Computed values

Crystal, Space group, System, Theory, Result
Hf3Ti2Nb5O15N5, P21, -, HSE, magnetic moment per atom 0.00 μB per atom
VTaBaO6, Pmc2_1, -, "an optimally tuned hybrid (PBE-based, with a spin-orbit correction)", computed difference between the minimum direct gap and the fundamental gap with the optimally tuned hybrid functional 0.52 eV
Al2MgSc(111) surface, P4/mmm, -, r²SCAN, surface energy γ 1.38 J/m2
GeSi3C4, I-42m, -, HSE, computed energy band gap 2.35 eV
BaTeF6, P-1, -, r2SCAN+rVV10, D_calc 5.41 g cm⁻³; crystal binding energy relative to isolated atoms 4.31 eV atom⁻¹
Ti2Po3O10, P-1, -, HSE, formation energy from the elements -1.83 eV atom⁻¹
SrPo2O8B2, R-3m, -, HSE, computed min. direct gap 4.01 eV
PbRb2Ge, C2, temperature: 300, Boltzmann equation in r2SCAN+rVV10, "average lattice thermal conductivity at 300 K (r2SCAN+rVV10) 0.24 W/(m K); minimum principal component of κph(300 K) from the BTE at the r²SCAN level 0.22 W/(m K); lattice thermal conductivity anisotropy ratio κ_max/κ_min at 300 K (BTE, r2SCAN) 1.24; average frequency-normalised phonon linewidth at 300 K (Boltzmann transport, r2SCAN) 6.66 %; r2SCAN BTE coherent share of κ_lat at 300 K 41.90 %"